| Formula | Case | Method | Remark | Result |
|---|---|---|---|---|
| otherwise hydrogen-covered silicon (001)-(2×1) surface | reaction Br* + H* → HBr(g) (recombinative desorption) at neighbouring atoms of two dimers in one row (Si-Br and Si-H), 2.36 nm² cell | transition-state theory on HSE06-D3(BJ)//r2SCAN+rVV10 | r2SCAN+rVV10 missed its lab check on barriers; the products lie above the transition state | log₁₀ of the first-order rate constant for barrier crossing at 400 °C, in s⁻¹ -8.0; log₁₀ of the first-order rate constant for barrier crossing at 600 °C, in s⁻¹ -2.9; log₁₀ of the first-order rate constant for barrier crossing at 800 °C, in s⁻¹ 0.2; log₁₀ of the first-order rate constant for barrier crossing at 1000 °C, in s⁻¹ 2.4 |
| amorphous SiO₂ with 4.1 × 10¹⁴ OH groups/cm² | reaction O-H* + SiMe3(NHSiMe3) → O-SiMe2(NHSiMe3)* + CH4 (first ligand exchange), 1.45 nm² cell | transition-state theory on HSE06-D3(BJ)//r2SCAN+rVV10 | r2SCAN+rVV10 missed its lab check on barriers; one patch of a glass that a learned potential made | log10 surface reaction rate constant (s⁻¹, from the adsorbed state, 100 °C) -7.1; log10 surface reaction rate constant (s⁻¹, from the adsorbed state, 200 °C) -2.7; log10 surface reaction rate constant (s⁻¹, from the adsorbed state, 300 °C) 0.1; log10 surface reaction rate constant (s⁻¹, from the adsorbed state, 400 °C) 2.2 |
| Si(110) with H termination away from the reaction site | reaction PH3(g) → PH2* + H* (dissociative adsorption; PH2 goes to the Si atom and H to the Ge atom) at two bonded surface atoms (bare Si and bare Ge), 1.25 nm² cell | transition-state theory on rev-vdW-DF2//r2SCAN+rVV10 | r2SCAN+rVV10 missed its lab check on barriers | log10 k_ads→TS (k in s⁻¹) at 800 °C 9.7; log10 k_ads→TS (k in s⁻¹) at 1000 °C 10.2 |